Relaxed structures from a DFT study of these cases:
- an O vacancy with added H near the interface of amorphous HfO2 on amorphous Al2O3
- an O vacancy near the interface of amorphous HfO2 on amorphous Al2O3

They can include metastable forms and reference structures, such as a clean host or a free molecule. Learned potentials proposed many of the starting structures, and made any amorphous part.

A periodic cell (Al52HHf40O157, charge +1), relaxed in r2SCAN:
250
Lattice="11 0 0 0 11 0 0 0 23.3476" pbc="T T T"
O 6.672 2.692 0.029
Al 3.332 7.183 0.028
O 0.803 4.533 0.126
Al 7.865 5.723 0.1
Hf 0.103 6.563 0.254
Hf 1.221 9.523 0.366
Hf 4.711 2.301 0.453
O 9.722 3.081 0.502
O 3.788 5.471 0.516
O 2.446 0.188 0.553
O 7.188 7.257 0.683
Hf 8.242 1.824 0.859
Hf 4.548 9.999 0.991
O 10.116 8.266 1.143
Hf 8.118 8.955 1.108
O 1.789 7.608 1.154
O 4.462 7.846 1.32
O 8.669 10.973 1.504
O 1.02 1.958 1.682
O 7.549 4.951 1.668
Hf 5.401 5.811 1.839
O 6.36 9.853 1.787
O 4.443 1.162 2.024
O 5.094 3.762 1.956
O 10.253 5.684 2.014
Hf 0.102 3.793 2.151
O 0.927 9.85 2.373
O 7.12 1.762 2.652
O 3.476 9.944 2.672
Hf 2.368 0.727 2.77
O 1.682 4.404 3.035
Hf 2.936 7.997 3.073
Hf 10.702 8.296 3.153
O 8.456 9.014 3.177
O 3.935 6.275 3.305
Hf 8.453 5.249 3.427
Hf 7.394 10.88 3.395
O 9.573 3.473 3.535
O 6.597 6.45 3.509
Hf 5.305 2.627 3.668
O 1.228 7.151 3.687
O 3.492 1.827 4.142
O 9.451 6.957 4.195
O 1.267 0.853 4.446
O 7.092 3.943 4.363
O 8.977 0.52 4.501
O 4.512 4.223 4.6
Hf 2.61 5.168 4.598
Hf 7.466 7.924 4.737
O 6.356 9.73 4.73
Hf 8.402 2.474 5.045
O 3.226 8.491 4.968
O 10.804 9.13 4.975
O 6.454 1.522 5.141
Hf 10.783 0.081 5.485
O 1.904 3.518 5.56
Hf 5.716 5.546 5.622
O 7.763 6.017 5.714
O 5.777 7.574 5.894
O 1.328 6.051 6.047
Hf 4.639 9.265 6.037
O 4.167 0.242 6.076
Hf 2.628 1.628 6.096
O 10.052 5.074 6.111
Hf 10.526 7.179 6.102
O 10.286 2.064 6.17
O 8.592 8.59 6.22
O 3.816 5.84 6.472
O 1.418 0.009 6.835
O 8.099 3.153 6.894
O 4.327 2.797 6.97
Hf 0.633 4.127 7.002
Hf 5.647 1.222 7.17
O 0.913 8.194 7.329
O 9.9 10.603 7.406
O 7.726 0.804 7.485
O 6.279 4.998 7.502
Hf 8.418 5.087 7.475
Hf 7.916 9.818 7.575
Hf 2.557 6.936 7.657
O 5.873 10.109 7.687
O 1.585 2.426 7.821
O 3.685 8.689 7.848
O 9.576 6.907 7.858
Hf 9.42 1.78 8.065
O 10.055 3.796 8.404
O 1.468 5.34 8.408
Hf 0.642 9.924 8.36
Hf 4.853 4.033 8.577
O 3.843 0.786 8.66
O 5.982 2.356 8.892
O 4.081 5.898 9.271
O 10.982 0.81 9.359
O 8.368 9.23 9.37
Hf 4.253 9.93 9.425
O 8.355 5.463 9.528
Hf 2.185 1.658 9.601
O 3.167 3.511 9.665
O 2.107 10.329 9.756
Hf 9.41 7.316 9.859
O 10.97 8.67 9.915
O 8.834 2.163 9.97
O 2.225 7.308 9.95
O 5.755 8.451 10.012
Hf 2.157 5.215 10.289
O 5.831 10.944 10.412
O 0.77 3.746 10.531
Hf 9.562 4.029 10.492
O 5.586 3.991 10.739
Hf 5.565 1.897 10.837
Hf 4.488 7.135 10.847
O 10.521 6.027 10.987
Hf 7.213 9.591 11.057
O 3.686 1.5 11.234
Hf 10.16 0.816 11.268
Hf 1.494 8.877 11.346
O 3.613 8.954 11.271
O 8.35 7.857 11.487
O 1.254 1.41 11.58
O 8.22 0.252 11.754
O 8.213 4.419 12.01
Al 6.484 4.76 11.99
O 3.189 5.94 12.02
O 6.103 6.498 12.008
O 10.128 2.667 12.094
O 10.946 10.098 12.106
Al 0.839 3.13 12.197
Al 2.718 1.175 12.708
O 6.438 2.052 12.665
Al 10.721 6.247 12.75
O 1.091 7.432 12.824
Al 7.454 7.318 12.953
O 6.802 9.082 13.006
O 0.59 4.726 13.064
O 2.086 10.442 13.245
Al 8.083 1.31 13.3
O 2.204 2.873 13.35
O 9.039 6.307 13.537
O 4.239 0.592 13.608
Al 2.701 6.614 13.626
O 9.774 0.716 13.685
O 6.517 4.562 13.783
Al 8.314 4.52 13.905
Al 0.289 10.666 13.865
O 3.5 8.176 14.117
Al 5.594 1.524 14.153
O 8.574 2.797 14.274
Al 3.541 10.009 14.277
O 6.984 0.459 14.527
O 4.293 5.848 14.518
Al 1.448 4.059 14.624
O 6.738 7.278 14.724
Al 6.794 9.695 14.673
O 0.81 1.196 14.9
Al 10.162 2.102 14.896
O 1.795 5.837 15.014
Al 5.352 4.571 15.074
Al 4.914 7.485 15.062
O 10.75 9.652 15.214
O 10.764 3.8 15.332
O 5.171 2.763 15.378
O 5.151 9.48 15.368
O 8.328 5.206 15.742
O 8.165 9.154 15.665
O 3.085 10.877 15.772
Al 8.189 7.27 15.855
Al 2.156 1.381 16.019
O 2.329 3.224 15.965
O 9.95 7.073 16.166
O 9.583 1.23 16.321
Al 10.098 5.122 16.406
Al 9.262 10.432 16.357
Al 10.982 8.482 16.497
Al 1.893 6.22 16.724
O 4.699 7.127 16.791
Al 4.342 10.367 17.002
O 1.586 7.933 17.108
Al 5.408 2.458 17.177
Al 7.552 4.662 17.293
O 7.139 2.883 17.359
O 0.481 5.508 17.408
O 5.24 0.791 17.503
Al 8.432 1.688 17.538
O 7.945 0.004 17.584
O 7.464 7.053 17.551
O 10.309 9.726 17.647
O 2.525 1.601 17.72
O 2.995 5.27 17.661
Al 4.735 5.428 17.711
Al 2.526 3.433 17.758
O 9.368 4.313 17.865
Al 5.815 7.717 18.003
O 5.503 9.396 18.059
O 2.948 10.088 18.168
O 4.397 3.436 18.351
Al 2.136 8.659 18.66
Al 6.828 10.343 18.719
O 1.176 3.597 18.953
O 9.085 2.01 19.12
O 7.575 5.033 19.148
Al 0.177 5.107 19.124
O 5.315 6.463 19.144
Al 2.764 0.552 19.219
Al 10.745 10.43 19.232
Al 8.089 7.001 19.323
O 9.792 6.827 19.548
O 7.585 8.849 19.471
O 0.934 0.672 19.565
Al 8.879 3.753 19.58
H 6.675 4.731 19.62
O 0.701 9.005 19.642
O 1.206 6.314 19.935
O 3.128 7.969 19.916
O 6.74 0.457 20.135
O 2.892 2.088 20.194
Al 1.134 2.342 20.204
Al 4.162 3.317 20.288
O 5.655 4.396 20.429
O 9.492 10.775 20.401
O 10.288 4.269 20.521
Al 0.072 7.59 20.476
O 3.816 10.692 20.52
Al 8.307 1.268 20.587
Al 2.785 6.362 20.762
O 7.969 3.054 20.968
O 7.267 6.978 20.976
O 3.153 4.605 21.071
Al 5.733 6.074 21.095
Al 3.997 8.953 21.149
Al 7.247 8.73 21.227
Al 5.297 0.379 21.275
O 5.137 2.272 21.43
O 5.682 9.408 21.544
O 4.365 7.019 21.726
Al 6.498 3.488 21.782
O 0.543 2.452 21.884
O 0.108 8.118 22.166
Al 9.586 10.603 22.154
O 8.507 0.974 22.352
Al 10.408 3.889 22.353
O 1.986 6.363 22.389
O 8.421 9.283 22.426
O 6.439 5.133 22.575
O 9.485 5.552 22.726
O 3.134 8.996 22.775
Al 2.567 4.588 22.86
O 0.12 10.979 22.887
O 5.165 0.411 23.043
O 2.858 2.824 23.203
Al 1.382 1.581 23.293

A periodic cell (Al52HHf40O157, charge +3), relaxed in HSE06:
250
Lattice="11 0 0 0 11 0 0 0 23.3476" pbc="T T T"
Al 3.472 7.235 0.016
O 0.705 4.577 0.145
Hf 10.903 6.598 0.287
O 2.258 0.252 0.419
Hf 1.139 9.541 0.373
Hf 4.783 2.246 0.497
O 9.674 3.012 0.533
O 3.775 5.567 0.609
O 6.827 7.205 0.605
Hf 8.142 1.769 0.791
Hf 7.856 8.897 1.135
Hf 4.436 10.043 1.1
O 9.695 8.042 1.171
O 8.452 10.899 1.398
O 1.264 7.757 1.482
O 4.279 7.897 1.47
O 0.959 2.006 1.618
O 7.419 5.008 1.626
Hf 5.361 5.819 1.929
O 4.278 1.023 1.966
O 5.038 3.719 1.989
O 10.158 5.604 2.042
O 6.174 9.785 1.994
Hf 0.004 3.779 2.15
O 0.517 10.095 2.212
O 6.94 1.72 2.505
O 3.085 9.908 2.622
Hf 2.283 0.809 2.719
O 1.655 4.364 2.967
Hf 10.652 8.366 3.005
Hf 2.844 7.957 3.224
O 8.418 9.075 3.164
Hf 8.441 5.289 3.373
O 3.858 6.248 3.358
Hf 7.371 10.921 3.432
O 9.531 3.486 3.541
O 6.585 6.492 3.534
Hf 5.352 2.66 3.736
O 1.121 7.209 3.947
O 3.499 1.888 4.086
O 9.462 7.008 4.1
O 7.086 3.929 4.346
O 9.052 0.567 4.387
O 1.327 0.842 4.447
Hf 2.612 4.987 4.516
O 4.554 4.293 4.625
Hf 7.593 7.963 4.752
O 6.481 9.752 4.839
O 10.804 9.143 4.897
O 6.572 1.478 5.046
Hf 8.476 2.472 5.056
O 3.361 8.4 5.058
Hf 10.821 0.06 5.438
O 1.922 3.445 5.586
Hf 5.875 5.58 5.555
O 7.928 5.97 5.558
Hf 10.844 7.172 5.92
O 5.905 7.557 5.933
O 4.282 0.23 6.014
Hf 2.707 1.567 6.069
O 10.375 1.999 6.121
O 10.328 5.089 6.065
O 1.625 5.976 6.086
Hf 4.777 9.283 6.082
O 8.671 8.552 6.268
O 4.469 2.731 6.761
O 1.493 10.979 6.797
O 8.318 3.188 6.879
O 4.173 5.656 6.895
Hf 0.843 4.146 7.145
Hf 5.74 1.183 7.219
O 6.572 4.947 7.348
Hf 8.658 5.169 7.333
O 1.094 8.203 7.257
O 7.845 0.812 7.365
O 10.012 10.59 7.408
Hf 2.761 6.988 7.588
Hf 8.032 9.82 7.567
O 6 10.115 7.702
O 1.766 2.413 7.845
O 9.887 6.894 7.786
O 3.781 8.805 7.843
Hf 9.555 1.751 7.992
Hf 4.978 4.105 8.171
Hf 0.783 9.919 8.332
O 10.168 3.801 8.474
O 1.911 5.215 8.475
O 4.002 0.809 8.597
O 6.109 2.492 8.802
O 0.11 0.816 9.346
O 8.363 5.634 9.336
O 8.5 9.181 9.357
Hf 4.324 10.043 9.487
O 3.773 3.26 9.617
O 3.102 6.977 9.576
Hf 2.281 1.678 9.68
O 2.173 10.415 9.744
Hf 9.539 7.282 9.788
O 8.918 1.995 9.888
O 0.274 8.499 9.946
O 5.017 5.377 10.045
O 5.792 8.586 10.033
Hf 9.146 3.995 10.348
Hf 2.849 4.971 10.299
O 5.947 0.083 10.432
O 1.483 3.556 10.564
Hf 5.537 2.086 10.764
O 7.244 3.77 10.907
Hf 4.576 7.311 10.948
O 10.321 5.779 10.974
Hf 7.315 9.598 11.028
Hf 10.226 0.961 11.21
O 3.677 1.305 11.235
O 3.536 9.027 11.289
O 8.473 7.843 11.479
Hf 1.451 9.048 11.528
Al 6.097 4.871 11.578
O 8.416 0.135 11.74
O 1.202 1.39 11.721
O 10.149 2.975 11.893
O 3.123 6.117 11.983
O 6.159 6.59 12.008
O 4.796 3.744 12.143
O 10.912 10.162 12.139
Al 0.925 3.216 12.176
O 6.549 1.76 12.579
Al 10.723 6.154 12.64
Al 2.726 1.158 12.745
O 0.989 7.444 12.797
Al 7.515 7.288 12.911
O 6.89 9.053 12.982
O 0.74 4.787 13.097
Al 8.084 1.075 13.227
O 2.044 10.38 13.314
O 2.208 2.849 13.429
O 9.043 6.106 13.434
O 6.737 4.666 13.455
O 4.198 0.475 13.613
O 9.858 0.947 13.609
Al 2.586 6.611 13.598
Al 5.084 4.199 13.845
Al 0.288 10.71 13.898
Al 5.641 1.295 13.996
O 3.503 8.104 14.093
Al 8.264 4.672 14.187
O 4.311 5.68 14.314
O 8.497 2.842 14.407
Al 3.534 9.942 14.351
O 7.064 0.323 14.538
Al 1.478 4.114 14.651
O 6.705 7.299 14.749
Al 6.767 9.528 14.693
O 5.292 2.768 14.946
O 0.832 1.161 15.001
Al 10.272 2.093 14.972
Al 4.845 7.236 14.992
O 1.92 5.858 15.125
O 10.709 9.612 15.19
H 7.995 2.723 15.251
O 10.718 3.845 15.327
O 5.115 9.511 15.372
O 8.156 9.068 15.718
O 3.042 10.871 15.816
O 8.257 5.26 15.879
O 2.23 3.238 16
Al 8.114 7.249 15.991
Al 2.198 1.401 16.095
O 9.593 1.12 16.278
O 9.94 7.024 16.256
Al 9.271 10.328 16.351
Al 10.238 5.187 16.511
Al 0.037 8.424 16.492
Al 5.685 2.583 16.681
O 4.267 7.079 16.698
O 7.479 2.8 16.875
Al 2.364 6.227 16.851
Al 4.374 10.468 16.987
O 5.188 1.032 17.2
O 1.605 7.887 17.202
O 5.676 4.248 17.363
Al 7.518 4.616 17.416
O 0.782 5.367 17.416
Al 8.496 1.561 17.539
O 7.203 7.011 17.54
O 10.342 9.674 17.628
O 7.969 10.907 17.627
Al 2.006 3.552 17.749
O 2.478 1.756 17.818
Al 5.499 7.615 17.859
O 9.484 4.468 17.984
O 3.134 4.949 18.021
O 5.487 9.374 18.001
O 2.95 10.178 18.221
Al 4.761 4.941 18.666
Al 2.074 8.757 18.694
Al 6.891 10.155 18.756
O 0.827 3.542 19.047
O 9.046 2.037 19.097
O 7.5 5.035 19.173
Al 10.966 5.156 19.178
O 5.213 6.554 19.232
Al 10.656 10.397 19.229
Al 2.67 0.627 19.277
Al 7.929 6.87 19.332
O 9.679 6.807 19.507
O 7.612 8.743 19.518
O 0.823 0.655 19.56
Al 8.748 3.793 19.635
O 0.618 9.011 19.685
O 2.976 7.999 19.985
O 6.66 0.371 20.073
O 1.001 6.319 20.091
O 2.668 2.133 20.295
Al 0.901 2.299 20.254
O 5.034 4.299 20.327
O 9.382 10.727 20.374
Al 8.201 1.224 20.512
Al 10.887 7.63 20.491
O 10.097 4.275 20.648
O 3.692 10.745 20.596
O 7.725 2.949 20.808
Al 2.548 6.459 20.918
Al 5.615 6.038 21.016
O 7.173 6.912 21.03
Al 3.641 3.235 21.159
Al 7.133 8.644 21.223
Al 3.873 9.001 21.162
Al 5.265 0.289 21.289
O 2.724 4.733 21.256
O 5.578 9.368 21.419
O 5.041 2.152 21.506
Al 6.323 3.408 21.63
O 4.273 6.994 21.73
O 0.407 2.424 21.951
Al 9.387 10.517 22.134
O 10.913 8.163 22.197
O 8.413 0.968 22.277
Al 10.307 3.913 22.412
O 6.309 5.021 22.355
O 8.214 9.246 22.459
O 1.916 6.593 22.649
O 9.323 5.53 22.795
O 3.116 9.004 22.858
O 10.9 10.916 22.892
O 3.169 3.081 23.003
O 5.235 0.301 23.085
Al 2.461 4.755 23.055
Al 0.916 1.377 23.305
O 6.651 2.732 23.296
Al 7.64 5.718 23.342

A periodic cell (Al52HHf40O157, charge +2, net moment 1 μB), relaxed in HSE06:
250
Lattice="11 0 0 0 11 0 0 0 23.3476" pbc="T T T"
Al 3.32 7.202 0.047
O 6.605 2.675 0.069
O 0.782 4.544 0.148
Al 7.989 5.685 0.307
Hf 0.099 6.59 0.262
Hf 1.193 9.554 0.368
Hf 4.656 2.239 0.462
O 9.662 3.111 0.493
O 3.802 5.467 0.492
O 2.396 0.225 0.55
O 7.274 7.243 0.728
Hf 8.211 1.822 0.846
Hf 4.535 9.991 1.013
O 1.785 7.645 1.148
O 10.131 8.309 1.128
Hf 8.124 8.978 1.056
O 4.455 7.834 1.344
O 8.668 10.995 1.492
O 0.977 1.985 1.689
O 7.481 4.913 1.798
O 6.368 9.857 1.755
Hf 5.349 5.756 1.906
O 4.422 1.095 2.025
O 5.021 3.716 1.968
O 10.144 5.67 1.998
Hf 0.048 3.813 2.169
O 0.869 9.925 2.357
O 7.093 1.756 2.646
O 3.406 9.927 2.656
Hf 2.326 0.728 2.765
O 1.603 4.45 3.064
Hf 2.895 7.987 3.077
O 8.443 9.03 3.15
Hf 10.644 8.4 3.163
O 3.866 6.245 3.294
Hf 7.394 10.883 3.376
Hf 8.435 5.251 3.526
O 9.546 3.481 3.581
O 6.536 6.447 3.563
Hf 5.296 2.617 3.692
O 1.151 7.237 3.663
O 3.476 1.832 4.132
O 9.429 6.996 4.197
O 7.064 3.93 4.417
O 8.96 0.539 4.505
O 1.256 0.875 4.457
O 4.511 4.229 4.604
Hf 2.603 5.14 4.621
Hf 7.447 7.939 4.729
O 6.343 9.733 4.699
O 3.229 8.471 4.964
O 10.77 9.179 4.994
Hf 8.377 2.471 5.083
O 6.446 1.517 5.159
Hf 10.764 0.121 5.496
O 1.888 3.508 5.575
Hf 5.704 5.564 5.629
O 7.761 6.013 5.7
O 5.794 7.596 5.927
O 1.301 6.057 6.02
Hf 4.635 9.273 6.018
O 4.162 0.252 6.071
Hf 2.621 1.626 6.094
O 10.031 5.078 6.116
Hf 10.499 7.187 6.083
O 10.265 2.084 6.206
O 8.576 8.595 6.213
O 3.797 5.87 6.442
O 1.401 0.028 6.838
O 8.092 3.161 6.934
O 4.333 2.81 6.982
Hf 0.611 4.123 7.004
Hf 5.632 1.225 7.185
O 0.881 8.207 7.309
O 9.88 10.628 7.4
O 7.711 0.823 7.512
O 6.271 5.008 7.505
Hf 8.406 5.096 7.488
Hf 2.525 6.966 7.613
Hf 7.904 9.839 7.551
O 5.863 10.116 7.668
O 1.582 2.433 7.834
O 9.549 6.902 7.85
O 3.672 8.7 7.819
Hf 9.397 1.811 8.102
Hf 0.608 9.94 8.344
O 10.049 3.825 8.434
O 1.489 5.341 8.372
O 3.839 0.784 8.64
Hf 4.87 4.02 8.591
O 5.966 2.348 8.924
O 4.122 5.871 9.297
O 8.369 9.264 9.34
O 10.955 0.815 9.367
Hf 4.249 9.926 9.392
Hf 2.204 1.635 9.583
O 8.337 5.457 9.554
O 3.176 3.495 9.681
O 2.091 10.345 9.728
Hf 9.387 7.351 9.834
O 2.244 7.31 9.89
O 10.969 8.675 9.894
O 8.851 2.219 10.023
O 5.742 8.455 9.978
Hf 2.201 5.224 10.24
O 5.818 10.953 10.386
Hf 9.563 4.097 10.532
O 0.716 3.884 10.57
O 5.657 3.969 10.793
Hf 4.487 7.151 10.834
Hf 5.564 1.891 10.876
Hf 7.199 9.61 11.011
O 10.406 6.116 11.06
O 3.681 1.483 11.238
O 3.606 8.967 11.214
Hf 10.172 0.859 11.282
Hf 1.499 8.903 11.301
O 8.242 7.85 11.39
O 1.241 1.49 11.558
O 8.247 0.229 11.745
Al 6.512 4.803 12.021
O 3.145 5.96 11.976
O 6.069 6.505 12.043
O 10.974 10.12 12.067
O 10.115 2.706 12.154
Al 0.801 3.221 12.199
O 8.278 4.586 12.19
Al 2.681 1.231 12.703
O 6.458 1.954 12.705
Al 10.637 6.389 12.798
O 1.068 7.489 12.809
Al 7.425 7.394 12.907
O 6.787 9.117 12.964
O 0.488 4.833 13.117
O 2.107 10.442 13.187
Al 8.076 1.15 13.337
O 2.192 2.985 13.284
Al 2.606 6.648 13.539
O 9.797 0.633 13.697
O 4.178 0.665 13.65
O 9.033 6.816 13.684
O 6.458 4.416 13.79
Al 0.33 10.605 13.841
Al 8.219 4.263 13.981
O 3.487 8.173 13.967
Al 5.608 1.463 14.196
Al 3.542 10.013 14.233
O 8.554 2.614 14.338
O 4.284 5.785 14.415
O 6.963 0.358 14.567
Al 1.438 4.124 14.567
O 6.663 7.32 14.697
Al 6.79 9.576 14.681
O 0.887 1.159 14.818
Al 10.223 2.018 14.874
Al 4.827 7.448 14.929
Al 5.214 4.458 14.975
O 1.863 5.877 15.014
O 10.841 9.586 15.214
O 10.79 3.732 15.319
O 5.106 9.451 15.288
O 5.149 2.696 15.465
Al 8.379 7.193 15.503
O 8.469 5.151 15.589
O 8.244 9.081 15.59
O 2.291 3.211 15.848
O 3.095 10.838 15.775
Al 2.223 1.374 15.963
O 10.066 6.98 16.216
O 9.709 1.165 16.339
Al 9.306 10.367 16.324
Al 10.343 5.146 16.361
Al 0.057 8.427 16.517
O 4.197 7.176 16.594
Al 2.357 6.303 16.693
Al 4.343 10.243 16.963
Al 5.537 2.334 17.24
O 7.261 2.946 17.167
Al 7.811 4.783 17.221
O 1.607 7.868 17.2
O 0.856 5.293 17.32
H 4.076 4.864 17.425
O 7.38 6.833 17.389
O 5.336 0.634 17.529
Al 8.474 1.664 17.456
O 7.949 10.991 17.493
Al 2.023 3.526 17.582
O 10.318 9.663 17.631
O 2.552 1.724 17.68
O 3.157 4.985 17.677
Al 5.564 7.431 17.697
O 9.535 4.525 17.887
O 5.523 9.171 17.89
O 2.947 10.089 18.16
O 4.909 3.293 18.637
Al 6.735 10.315 18.554
Al 2.125 8.672 18.707
O 0.951 3.513 18.983
O 7.481 4.909 19.015
O 5.252 6.423 19.047
O 9.009 2.073 19.062
Al 5.742 4.791 19.058
Al 0.057 5.111 19.077
Al 2.743 0.572 19.169
Al 8.021 7.116 19.181
Al 10.716 10.399 19.205
O 7.649 8.912 19.364
O 0.912 0.647 19.488
O 9.729 6.843 19.459
Al 8.786 3.774 19.609
O 0.67 8.995 19.664
O 1.136 6.278 19.92
O 3.093 7.945 19.958
O 6.698 0.409 20.053
O 2.809 2.058 20.202
Al 1.054 2.279 20.219
Al 4.035 3.25 20.437
Al 0.006 7.562 20.45
O 9.479 10.839 20.359
Al 8.229 1.266 20.518
O 3.794 10.688 20.485
O 10.164 4.312 20.553
O 5.45 4.553 20.747
Al 2.723 6.339 20.771
O 7.824 3.03 20.911
O 7.231 7.041 20.872
O 2.992 4.569 21.075
Al 7.265 8.808 21.1
Al 5.287 0.341 21.241
Al 3.983 8.953 21.156
O 5.119 2.261 21.454
Al 5.835 6.169 21.47
O 5.681 9.407 21.475
O 4.362 7.046 21.783
O 0.488 2.458 21.89
Al 6.471 3.5 21.861
O 0.064 8.069 22.142
Al 9.552 10.656 22.11
O 8.453 1.008 22.308
Al 10.387 3.923 22.361
O 1.976 6.378 22.41
O 8.397 9.321 22.367
O 6.612 5.134 22.693
O 9.503 5.571 22.751
O 3.135 9.024 22.792
Al 2.527 4.598 22.884
O 0.084 10.981 22.857
O 5.117 0.372 23.013
O 2.828 2.83 23.199
Al 1.336 1.611 23.305
